Calculated properties

Formula & Case & Functional & Remark & C_Q(⁶⁷Zn) [MHz] & Asymmetry parameter of the nuclear quadrupole interaction \\
\hline
amorphous In-Zn-O with In:Zn = 1:1 & Zn atom (bonded to 4 O and 1 H; to 4 O without the defect; 1.91 Å from the defect) at an O vacancy holding two H (charge 0; as two H on metals; the missing O was bonded to 2 In and 1 Zn; nearest metals Zn at 1.9 Å, In at 2.0 Å, In at 2.1 Å, In at 3.1 Å and In at 3.4 Å) & r2SCAN meta-GGA & such values missed their lab check; a learned potential made the glass; includes a lasting rearrangement of the glass & -14.2 & 0.49 \\
amorphous InGaZnO4 & Zn atom (bonded to 4 O; 2.90 Å from the defect) at interstitial H (charge +1; as a hydroxyl; nearest metals Ga at 2.6 Å, In at 2.6 Å, Zn at 2.6 Å, Zn at 2.9 Å and Ga at 3.2 Å) & r2SCAN meta-GGA & such values missed their lab check; a learned potential made the glass; includes a lasting rearrangement of the glass & 25.5 & 0.55 \\